## Au contact to CdS(000-1)
r2SCAN results
interface energy: 0.54 J/m²

## ZrZn<sub>2</sub> contact to 3C-SiC(110)
r2SCAN results
interface energy: 1.67 J/m²

## YSi on Si(111), with segregated As
r2SCAN results
interface energy: 0.56 J/m²

## NbIr on c-BN(001)
r2SCAN results
interface energy: 3.80 J/m²

## Nb<sub>3</sub>Ga<sub>2</sub> contact to N-terminated diamond(110)
r2SCAN results
interface energy: 5.91 J/m²

## PtSn<sub>2</sub> contact to SiGe(100)
r2SCAN results
interface energy: 0.60 J/m²

## Zr<sub>5</sub>Pb<sub>3</sub> contact to Ge(100)
r2SCAN results
interface energy: -0.34 J/m²

## ScB2 on 3C-SiC(110)
r2SCAN results
interface energy: 2.83 J/m²

## Ta<sub>3</sub>B<sub>4</sub> contact to H-terminated diamond(111)
r2SCAN results
interface energy: 2.07 J/m²

## TaSi<sub>2</sub> contact to Si(100), with interfacial Bi
r2SCAN results
interface energy: 1.69 J/m²

## VSi<sub>2</sub> contact to InGaP<sub>2</sub>(110)
r2SCAN results
interface energy: 1.61 J/m²

## Ni3Si on Si(111), with segregated Ir
r2SCAN results
interface energy: 0.23 J/m²

## YCu<sub>2</sub> contact to 4H-SiC(0001)
r2SCAN results
interface energy: 1.23 J/m²

## LaIr<sub>5</sub> contact to Si(111)
r2SCAN results
interface energy: -1.93 J/m²

## Sc contact to diamond(110)
r2SCAN results
interface energy: 1.95 J/m²

## PtSi on AlAs(001)
r2SCAN results
interface energy: 0.53 J/m²

## PdSn on BP(001)
r2SCAN results
interface energy: 1.17 J/m²

## BaSi contact to Si(100), with interfacial Pd
r2SCAN results
interface energy: 0.16 J/m²

## K on Ga2AsSb(001)
r2SCAN results
interface energy: -0.73 J/m²

## CuGa<sub>2</sub> contact to β-Ga<sub>2</sub>O<sub>3</sub>(001)
r2SCAN results
interface energy: 0.95 J/m²

## PdTe<sub>2</sub> contact to SiGe(110)
r2SCAN results
interface energy: 0.62 J/m²

## Nb3Ge on 6H-SiC(000-1)
r2SCAN results
interface energy: 1.60 J/m²

## RhSi contact to Si(100), with interfacial H
r2SCAN results
interface energy: 1.33 J/m²

## YB12 on GaN(0001)
r2SCAN results
interface energy: 0.50 J/m²

## Pt2Si on CdSe(000-1)
r2SCAN results
interface energy: 1.20 J/m²

## Ti<sub>2</sub>Ga contact to AlN(0001)
r2SCAN results
interface energy: 2.13 J/m²

## Zr2Ni on ZnO(10-10)
r2SCAN results
interface energy: -4.39 J/m²

## PtCoO<sub>2</sub> contact to Si(111)
r2SCAN results
interface energy: -4.19 J/m²

## Nb<sub>3</sub>Ir contact to InGaAs<sub>2</sub>(001)
r2SCAN results
interface energy: 0.62 J/m²

## ScNiGa<sub>2</sub> contact to O-terminated diamond(100)
r2SCAN results
interface energy: -5.58 J/m²

## Nb5Si3 on 3C-SiC(001)
r2SCAN results
interface energy: 1.59 J/m²

## PtAl<sub>2</sub> contact to Si(111)
r2SCAN results
interface energy: 0.73 J/m²